DFT results

AlTaHf2 (P4/mmm) / r2SCAN meta-GGA / C_abs/V of a small sphere in water (400–700 nm): 12 μm²/μm³ / C_abs/V of a small sphere in water (700–1350 nm): 5.8 μm²/μm³
Ti8CaS16 (P-3m1) / r²SCAN+rVV10 / C_abs/V of a small sphere in water (400–700 nm): 16 μm²/μm³ / C_abs/V of a small sphere in water (700–1350 nm): 3.9 μm²/μm³
CuRhSr (Imma) / r2SCAN meta-GGA / C_abs/V of a small sphere in water (400–700 nm): 20 μm²/μm³ / C_abs/V of a small sphere in water (700–1350 nm): 4.5 μm²/μm³
NbZrGe (P4/nmm) / r2SCAN meta-GGA / C_abs/V of a small sphere in water (400–700 nm): 12 μm²/μm³ / C_abs/V of a small sphere in water (700–1350 nm): 5.2 μm²/μm³
Sc6CBi2 (Fm-3m) / r2SCAN meta-GGA / C_abs/V of a small sphere in water (400–700 nm): 14 μm²/μm³ / C_abs/V of a small sphere in water (700–1350 nm): 9.2 μm²/μm³
CaCu5-type Ni5Yb / r2SCAN meta-GGA / C_abs/V of a small sphere in water (400–700 nm): 16 μm²/μm³ / C_abs/V of a small sphere in water (700–1350 nm): 4.5 μm²/μm³
AlIr2LaB (Cmcm) / r2SCAN meta-GGA / C_abs/V of a small sphere in water (400–700 nm): 16 μm²/μm³ / C_abs/V of a small sphere in water (700–1350 nm): 6.3 μm²/μm³
Ni4Ge3Si (Pm) / r2SCAN meta-GGA / C_abs/V of a small sphere in water (400–700 nm): 14 μm²/μm³ / C_abs/V of a small sphere in water (700–1350 nm): 5.9 μm²/μm³
BiCoHf3 (P2_1/m) / r2SCAN meta-GGA / C_abs/V of a small sphere in water (400–700 nm): 13 μm²/μm³ / C_abs/V of a small sphere in water (700–1350 nm): 5.3 μm²/μm³
YPdGe2 (Cmcm) / r2SCAN meta-GGA / C_abs/V of a small sphere in water (400–700 nm): 17 μm²/μm³ / C_abs/V of a small sphere in water (700–1350 nm): 6.2 μm²/μm³
Pt4B (R-3m) / r2SCAN meta-GGA / C_abs/V of a small sphere in water (400–700 nm): 17 μm²/μm³ / C_abs/V of a small sphere in water (700–1350 nm): 3.2 μm²/μm³
GaNiCoMg (F-43m) / r2SCAN meta-GGA / C_abs/V of a small sphere in water (400–700 nm): 22 μm²/μm³ / C_abs/V of a small sphere in water (700–1350 nm): 5.0 μm²/μm³